Formula	Symmetry	Method	Result
La₃NiPt₂Zn₃	P6̄2m, hexagonal	r2SCAN	electrons per atom (filled shells, La 5d) 2.4; band centre from the Fermi level (filled shells, La 5d) -2.60 eV; electrons per atom (filled shells, La 4f) 0.2; band centre from the Fermi level (filled shells, La 4f) -2.15 eV; electrons per atom (filled shells, Ni 3d) 9.0; band centre from the Fermi level (filled shells, Ni 3d) -1.64 eV
CsBeI3	C2/m	r²SCAN+rVV10	electrons per atom (filled shells, Cs 5p) 6.0; band centre from the valence band top (filled shells, Cs 5p) -7.33 eV; electrons per atom (filled shells, I 5p) 5.3; band centre from the valence band top (filled shells, I 5p) -1.31 eV
Sc₄CoSe	Pnma, orthorhombic	r2SCAN	electrons per atom (filled shells, Sc 3d) 1.9; band centre from the Fermi level (filled shells, Sc 3d) -1.50 eV; electrons per atom (filled shells, Co 3d) 8.0; band centre from the Fermi level (filled shells, Co 3d) -1.81 eV; electrons per atom (filled shells, Se 4p) 4.7; band centre from the Fermi level (filled shells, Se 4p) -4.93 eV
K2Hg2HfI6	C2/m	r²SCAN+rVV10	electrons per atom (filled shells, K 3p) 6.0; band centre from the valence band top (filled shells, K 3p) -13.85 eV; electrons per atom (filled shells, Hg 5d) 10; band centre from the valence band top (filled shells, Hg 5d) -4.92 eV; electrons per atom (filled shells, Hf 5d) 2.6; electrons per atom (filled shells, I 5p) 5.4
Sr₂CaInN	P4/mmm, tetragonal	r²SCAN+rVV10	electrons per atom (filled shells, In 5s) 1.6; band centre from the Fermi level (filled shells, In 5s) -4.99 eV; electrons per atom (filled shells, In 5p) 3.1; band centre from the Fermi level (filled shells, In 5p) -0.75 eV; electrons per atom (filled shells, N 2p) 4.9; band centre from the Fermi level (filled shells, N 2p) -1.23 eV
C₁₃H₁₆F₃NO	P1̄, triclinic	r²SCAN+rVV10	electrons per atom (filled shells, C 2p) 2.8; band centre from the valence band top (filled shells, C 2p) -4.42 eV; electrons per atom (filled shells, H 1s) 0.7; band centre from the valence band top (filled shells, H 1s) -4.75 eV; electrons per atom (filled shells, O 2p) 4.7; band centre from the valence band top (filled shells, O 2p) -2.75 eV
CaPdGa	Pbcm, orthorhombic	r2SCAN	electrons per atom (filled shells, Pd 4d) 9.4; band centre from the Fermi level (filled shells, Pd 4d) -3.44 eV; electrons per atom (filled shells, Ga 4s) 1.3; band centre from the Fermi level (filled shells, Ga 4s) -6.56 eV; electrons per atom (filled shells, Ga 4p) 2.6; band centre from the Fermi level (filled shells, Ga 4p) -2.76 eV
Y3Pt2Si4	C2/m	r2SCAN	electrons per atom (filled shells, Y 4d) 2.0; band centre from the Fermi level (filled shells, Y 4d) -2.65 eV; electrons per atom (filled shells, Pt 5d) 9.0; band centre from the Fermi level (filled shells, Pt 5d) -4.05 eV; electrons per atom (filled shells, Si 3p) 3.0; band centre from the Fermi level (filled shells, Si 3p) -3.36 eV
Rh3Be5	Cmmm	r2SCAN	electrons per atom (filled shells, Rh 4d) 8.3; band centre from the Fermi level (filled shells, Rh 4d) -3.29 eV
CrPd₆Cu₂	C2/m, monoclinic	r2SCAN	electrons per atom (filled shells, Cr 3d) 4.8; band centre from the Fermi level (filled shells, Cr 3d) -1.92 eV; electrons per atom (filled shells, Pd 4d) 9.3; band centre from the Fermi level (filled shells, Pd 4d) -2.73 eV; electrons per atom (filled shells, Cu 3d) 9.8; band centre from the Fermi level (filled shells, Cu 3d) -2.15 eV
Ca₆AuIn₃	P2₁/m, monoclinic	r2SCAN	electrons per atom (filled shells, Au 5d) 9.8; band centre from the Fermi level (filled shells, Au 5d) -4.67 eV; electrons per atom (filled shells, In 5s) 1.5; band centre from the Fermi level (filled shells, In 5s) -5.27 eV; electrons per atom (filled shells, In 5p) 3.2; band centre from the Fermi level (filled shells, In 5p) -1.43 eV
La₂MgIrO₆	R3̄, rhombohedral	r2SCAN	electrons per atom (filled shells, La 5d) 1.2; band centre from the Fermi level (filled shells, La 5d) -4.30 eV; electrons per atom (filled shells, La 4f) 0.2; band centre from the Fermi level (filled shells, La 4f) -3.27 eV; electrons per atom (filled shells, Ir 5d) 6.6; band centre from the Fermi level (filled shells, Ir 5d) -3.68 eV